First-principles data

Within r2SCAN+rVV10, amorphous silicon magnesium oxynitride (Mg/(Si+Mg) = 0.3, N/(N+O) = 0.31) (remark: a learned potential made the glass; this method failed its lab check; its conductivities tend to be low) is found to have an Allen–Feldman thermal conductivity κAF at T = 100 K of 0.487 W/m-K, an Allen–Feldman thermal conductivity κAF at T = 150 K of 0.729 W/m-K, an Allen–Feldman thermal conductivity κAF at T = 200 K of 0.901 W/m-K, an Allen–Feldman thermal conductivity κAF at T = 250 K of 1.02 W/m-K, an Allen–Feldman thermal conductivity κAF at T = 400 K of 1.24 W/m-K and an Allen–Feldman thermal conductivity κAF at T = 500 K of 1.31 W/m-K.
Within r2SCAN+rVV10, amorphous silicon yttrium oxynitride (Y/(Si+Y) = 0.39, N/(N+O) = 0.27) (remark: a learned potential made the glass; this method failed its lab check; its conductivities tend to be low) is found to have an Allen–Feldman thermal conductivity κAF at T = 100 K of 0.392 W/m-K, an Allen–Feldman thermal conductivity κAF at T = 150 K of 0.541 W/m-K, an Allen–Feldman thermal conductivity κAF at T = 200 K of 0.646 W/m-K, an Allen–Feldman thermal conductivity κAF at T = 250 K of 0.722 W/m-K, an Allen–Feldman thermal conductivity κAF at T = 400 K of 0.855 W/m-K and an Allen–Feldman thermal conductivity κAF at T = 500 K of 0.902 W/m-K.
Within r2SCAN+rVV10, a-Zr0.35Hf0.25La0.25Ti0.15O1.88 (remark: a learned potential made the glass; this method failed its lab check; its conductivities tend to be low) is found to have an Allen–Feldman thermal conductivity κAF at T = 600 K of 0.970 W/m-K.
amorphous B42Si30C21H7 at 2.500 g/cm³ was studied in r2SCAN+rVV10 (remark: a learned potential made the glass; this method failed its lab check; its conductivities tend to be low), where its Allen–Feldman thermal conductivity κAF at T = 100 K equals 0.441 W/m-K, its Allen–Feldman thermal conductivity κAF at T = 150 K equals 0.685 W/m-K, its Allen–Feldman thermal conductivity κAF at T = 200 K equals 0.861 W/m-K, its Allen–Feldman thermal conductivity κAF at T = 250 K equals 0.983 W/m-K, its Allen–Feldman thermal conductivity κAF at T = 400 K equals 1.18 W/m-K and its Allen–Feldman thermal conductivity κAF at T = 500 K equals 1.23 W/m-K.
a-Hf0.48Si0.35Al0.17O1.92 was studied in r2SCAN+rVV10 (remark: a learned potential made the glass; this method failed its lab check; its conductivities tend to be low), where its Allen–Feldman thermal conductivity κAF at T = 100 K equals 0.338 W/m-K, its Allen–Feldman thermal conductivity κAF at T = 150 K equals 0.471 W/m-K, its Allen–Feldman thermal conductivity κAF at T = 200 K equals 0.571 W/m-K, its Allen–Feldman thermal conductivity κAF at T = 250 K equals 0.645 W/m-K, its Allen–Feldman thermal conductivity κAF at T = 400 K equals 0.774 W/m-K and its Allen–Feldman thermal conductivity κAF at T = 500 K equals 0.818 W/m-K.
amorphous As43Te32Se25 was studied in r2SCAN+rVV10 (remark: a learned potential made the glass; this method failed its lab check; its conductivities tend to be low), where its Allen–Feldman thermal conductivity κAF at T = 100 K equals 0.123 W/m-K, its Allen–Feldman thermal conductivity κAF at T = 150 K equals 0.128 W/m-K, its Allen–Feldman thermal conductivity κAF at T = 200 K equals 0.130 W/m-K, its Allen–Feldman thermal conductivity κAF at T = 250 K equals 0.131 W/m-K, its Allen–Feldman thermal conductivity κAF at T = 400 K equals 0.132 W/m-K and its Allen–Feldman thermal conductivity κAF at T = 500 K equals 0.133 W/m-K.
a-Ge0.48Te0.2Se0.32 was studied in r2SCAN+rVV10 (remark: a learned potential made the glass; this method failed its lab check; its conductivities tend to be low), where its Allen–Feldman thermal conductivity κAF at T = 100 K equals 0.166 W/m-K, its Allen–Feldman thermal conductivity κAF at T = 150 K equals 0.176 W/m-K, its Allen–Feldman thermal conductivity κAF at T = 200 K equals 0.180 W/m-K, its Allen–Feldman thermal conductivity κAF at T = 250 K equals 0.182 W/m-K, its Allen–Feldman thermal conductivity κAF at T = 400 K equals 0.185 W/m-K and its Allen–Feldman thermal conductivity κAF at T = 500 K equals 0.185 W/m-K.
amorphous hafnium scandium aluminum oxynitride (Sc/(Hf+Sc+Al) = 0.3, Al/(Hf+Sc+Al) = 0.1, N/(N+O) = 0.31) was studied in r2SCAN+rVV10 (remark: a learned potential made the glass; this method failed its lab check; its conductivities tend to be low), where its Allen–Feldman thermal conductivity κAF at T = 100 K equals 0.389 W/m-K, its Allen–Feldman thermal conductivity κAF at T = 150 K equals 0.548 W/m-K, its Allen–Feldman thermal conductivity κAF at T = 200 K equals 0.669 W/m-K, its Allen–Feldman thermal conductivity κAF at T = 250 K equals 0.758 W/m-K, its Allen–Feldman thermal conductivity κAF at T = 400 K equals 0.902 W/m-K and its Allen–Feldman thermal conductivity κAF at T = 500 K equals 0.947 W/m-K.